## C15 Laves phase BaPd2, silver at the palladium position, 1 of 16 replaced
SCAN results
remark: doubtful
density of states within about 0.4 eV of the Fermi energy: 0.301 states/eV per atom

## CaMgF4 [Cmmm], (010) surface, 10.7 Å film
DFT (PBEsol) results
remark: doubtful: it includes the strain energy of another functional's geometry
γ_surf: 0.54 J/m^2

## Zn2NCl [#33], (100) surface, 9.1-Å-thick slab
MACE-MPA-0 (machine-learned potential) results
γ_surf: 0.67 J/m^2

## TiO2 [P6222]
hybrid DFT (HSE06) results
theoretical lowest direct bandgap: 5.167 eV
experimental value: TiO2 (anatase, I41/amd): smallest direct gap = 3.5 eV

## Au3Li [#221], (111) surface, 11.5-Å-thick slab
DFT (PBEsol) results
average nearest-neighbor distance: 2.793 Å
distance between the top and bottom atomic planes of the slab: 9.722 Å
shortest interatomic distance: 2.766 Å

## Ag2CuSn [#11], (010) surface, 7.0-Å-thick slab
DFT (PBE) results
electron work function: 4.38 eV

## NbW3 [#65], neutral tungsten antisite on the niobium site, supercell size: 36 atoms, chemical potential limit: W-rich
PET-OMat-S (machine-learned potential) results
E_f: -0.12 eV

## Li3CrO4 [#31], neutral lithium vacancy (site 2 of 2), pure-element reservoirs, 32-atom supercell
DFT (PBEsol) results
E_f: 2.57 eV

## RuCoSi2 [#4], (100) surface, 13.7-Å-thick slab
DFT (PBEsol) results
magnetization M: 0.07 Bohr magnetons per atom

## ZrSn2S3Se3 [#8]
MACE-MPA-0+D3(BJ) (machine-learned potential) results
lowest zone-center optical phonon frequency (negative if imaginary): 47.69 cm⁻¹

## ZnN2O6 [#205], gallium at the zinc position, 1 of 4 replaced
DFT (PBEsol) results
cell length a: 7.450 Å
doped-site bond distance d_avg, averaged over the 6 nearest neighbours: 2.002 Å
atomic volume change ΔΩ/Ω_0: -1.785 %

## CaTiB4C4 [#83], neutral titanium vacancy, 40-site supercell
DFT (PBE) results
density of states within about 0.4 eV of the Fermi energy: 0.163 states/eV per atom

## BaSi [#63], (001) surface, 6.1-Å-thick slab
PBE+D3(BJ) results
density of states within about 0.2 eV of the Fermi energy: 1.093 states/eV per atom

## HfTa2NbC4 [P2/m], neutral C vacancy (next to 1 Hf, 2 Nb and 3 Ta), 32-atom cell, from the pure elements
PET-OMAD-S (machine-learned potential) results
E_f: 0.59 eV

## TaVSb2O10 [#8]
DFT (LDA) results
orientationally averaged effective hole mass (harmonic average): 2.077 m_0

## zinc-blende SiGe [F-43m], neutral F interstitial, 32-atom cell
DFT (r2SCAN) results
max. displacement of host atoms: 0.838 Å

## CoSn2, (101) film, approximately 8 Å thick, with Si on the outermost Sn sites
DFT (LDA) results
density of states within about 0.2 eV of the Fermi energy: 0.717 states/eV per atom

## Sn3Ge5 [#215]
DFT (PBEsol) results
bulk modulus B: 55 GPa

## TiIrO4 [#14], (010) surface, 4.6-Å-thick slab
PW91 results
electron work function: 6.25 eV

## Hf5SiN8 [#216], neutral hafnium vacancy (4-fold site), 28-site supercell
DFT (PBE) results
remark: doubtful: the moment doesn't fit the electron count, so bands are partly filled on this k-mesh
theoretical largest spacing between adjacent energy levels near the Fermi level: 1.019 eV
theoretical energy of the lowest unoccupied state relative to the highest occupied state: 0.000 eV

## RhPt [#166], (11-20) surface, 6.8-Å-thick slab
DFT (PBEsol) results
density of states within about 0.2 eV of the Fermi energy: 1.876 states/eV per atom

## SnP3 [R-3m]
DFT (r2SCAN) results
density of states within about 0.2 eV of the Fermi energy: 0.216 states/eV per atom

## Ti2VC3 [#71], (001) surface, 18.0-Å-thick slab
DFT (LDA) results
density of states within about 0.2 eV of the Fermi energy: 0.350 states/eV per atom

## PbSi11 [P3m1], Al substituting for Si (site 5 of 11), 1 in 44
DFT (r2SCAN) results
density of states within about 0.4 eV of the Fermi energy: 0.064 states/eV per atom

## CaAgAs [#194], (11-20) surface, 4.4-Å-thick slab
PBE+D3(BJ) results
ionisation energy: 3.73 eV

## TiSnS4 [#74], indium at the tin position, 1 of 6 replaced
DFT (PBEsol) results
substitution energy: 0.27 eV

## TiGeO4 [#65], (010) surface, 9.8-Å-thick slab
PET-OMAD-S (machine-learned potential) results
γ_surf: 1.17 J/m^2

## HfTaNbC3 [P3m1]
DFT (LDA) results
density of states within about 0.4 eV of the Fermi energy: 0.295 states/eV per atom

## KYF4 [#166], (11-20) surface, 10.1-Å-thick slab
DFT (LDA) results
γ_surf: 0.63 J/m^2

## Hg2SiO4 [Fddd], sheet, 2 layers
DFT (LDA) results
theoretical bandgap energy: 2.55 eV

## KAgSb2S4 [#5]
DFT (r2SCAN) results
atomic volume: 27.6 Å³ per atom

## MnBi2Te4, tin at the bismuth position in a sheet, dopant: Sn, 12.5%
DFT (r2SCAN) results
remark: doubtful
electron work function: 5.00 eV